DFT results

Ti3W3Ru7 (#160), under biaxial strain of +2.4% in the (0001) plane, other dimensions fixed
functional: DFT-PBEsol
average nearest-neighbour interatomic distance: 2.614 Å
smallest first-neighbour distance of tungsten: 2.659 Å
longest W–neighbour distance in the first coordination sphere: 3.258 Å

VReIrPt (Pmm2), -4.5% biaxial strain in the (001) plane, other dimensions held
functional: DFT-PBE
average nearest-neighbour interatomic distance: 2.596 Å
smallest first-neighbour distance of platinum: 2.597 Å
longest Pt–neighbour distance in the first coordination sphere: 2.777 Å

Sr2VNbO6 (P4/mmm), -2.25% biaxial strain in the (001) plane, other dimensions held
functional: DFT-PBE
average nearest-neighbour interatomic distance: 2.110 Å
smallest first-neighbour distance of vanadium: 1.931 Å
longest V–neighbour distance in the first coordination sphere: 1.992 Å

BaPb3Al2Bi2O12 (#107), lattice fixed to that of BaPb3Al2Nb2O12
functional: DFT-r2SCAN
average nearest-neighbour interatomic distance: 2.076 Å
average distance from the Bi site to its 6 nearest neighbors: 2.018 Å

anti-CdI2-type silver oxide, +2% strain along [11-20], no Poisson relaxation
functional: DFT-PBE
average nearest-neighbour interatomic distance: 2.337 Å
smallest first-neighbour distance of silver: 2.337 Å
longest Ag–neighbour distance in the first coordination sphere: 2.362 Å

LaIrSi3 (#107), under biaxial strain of -3% in the (001) plane, other dimensions fixed
functional: DFT-r2SCAN
average nearest-neighbour interatomic distance: 2.499 Å
smallest first-neighbour distance of iridium: 2.356 Å
longest Ir–neighbour distance in the first coordination sphere: 2.366 Å

ordered In0.8Al0.2P (#160), +2% strain along [0001], no Poisson relaxation
functional: DFT-PBEsol
average nearest-neighbour interatomic distance: 2.502 Å
smallest first-neighbour distance of phosphorus: 2.385 Å
longest P–neighbour distance in the first coordination sphere: 2.588 Å

CoPd (P-6m2), on the lattice of CoAg
functional: DFT-PBEsol
average nearest-neighbour interatomic distance: 2.665 Å
average distance from the Pd site to its 12 nearest neighbors: 2.691 Å